Calculated properties

compound  functional  remark  height of Sb above the clean surface's top atoms [Å]  displacement of Sb from the lattice site [Å]  distance from Sb to the nearest Cu [Å]  Bader charge of Sb [e]  largest displacement of a host atom [Å]
Sb-doped Cu(100) (one substitutional dopant, site 1.8 Å below the surface)  rev-vdW-DF2  metastable, as a structure with a displaced host atom lies lower  -1.62  0.13  2.62  0.20  0.24